Simulation summary

At the r²SCAN level, Ba2Ru2AsPF2 in Imma, #74 (applied [100]–[001] shear of +3%) shows a mean NN distance of 2.476 Å, a d_min(As–first shell) of 2.439 Å and a distance from arsenic to the furthest atom in its first coordination sphere of 2.451 Å.

According to LDA, full-Heusler ZrCo2Ga in Fm-3m has a net spin moment of 0.18 μB per atom.

According to MACE-MPA-0+D3(BJ) (machine-learned potential), K2HgGeSe4 in I-42m has a heat of formation of -0.75 eV atom⁻¹.

According to HSE, Li4Ge2S5O in Cm has an electron effective mass of 0.41 m₀.

At the HSE level, Hf3Ge2 in P4/mbm, #127 (-3.6% biaxial strain parallel to (001)) shows a DOS near EF (about ±0.2 eV) of 0.468 states/eV per atom, a strain energy of 50.20 meV atom⁻¹ and an average in-plane stress (tensile positive) of -12.25 GPa.

At the MACE-MPA-0 (machine-learned potential) level, CrSbBi in C2/m, #12 (remark: doubtful: it includes the strain energy of another functional's geometry) shows a heat of formation of 0.17 eV atom⁻¹.

At the HSE level, MnAg5 in Amm2, #38 (remark: not the ground state) shows a DOS near EF (about ±0.2 eV) of 0.274 states/eV per atom, a spin polarisation of the electronic states near the Fermi level of -11.05 % and a maximum site-projected spin moment of 4.545 μ_B.

At the r²SCAN level, CdAl2HfO6 in P-6m2 shows a DOS near EF (about ±0.2 eV) of 0.089 states/eV per atom.

At the r²SCAN level, Ru2Te3 in R-3, #148 shows a calculated band gap of 0.00 eV.

At the HSE06+BSE level, NaLaZr2O6 in R3, #146 (keeping the NaLaTi2O6 lattice) (remark: doubtful) shows a binding energy of the first direct exciton of 0.695 eV, a lowest dipole-allowed exciton energy of 5.355 eV and a 589 nm refractive index with excitonic contributions included of 2.144.

At the LDA level, Rb2VCl2Br4 in I4/mmm, #139 (↑↑↓) shows a DOS near EF (about ±0.4 eV) of 0.458 states/eV per atom, a spin polarisation of the electronic states near the Fermi level of 31.03 %, a maximum site-projected spin moment of 0.904 μ_B and a ΔE vs. the state converged from a ferromagnetic initial guess of 13.71 meV per V atom.

At the TASK level, Ge3Si6C in Imm2, #44 shows a calculated minimum direct band gap of 0.439 eV.

According to GAM, Ba2Cu2Cd2Te5 in C2/m, #12 has a heat of formation of -0.60 eV atom⁻¹.

At the SevenNet-l3i5+D3(BJ) (machine-learned potential) level, PbAl2ZrO6 in R32 shows a heat of formation of -2.61 eV atom⁻¹.

At the r²SCAN level, Ga2SiO5 in Pnma, #62 (external pressure of 3 GPa) shows an atomic volume of 11.1 A^3/atom.

According to GGA-PBEsol, Zn2PtSn in Cmc2_1, #36 has an atomic volume of 17.6 A^3/atom.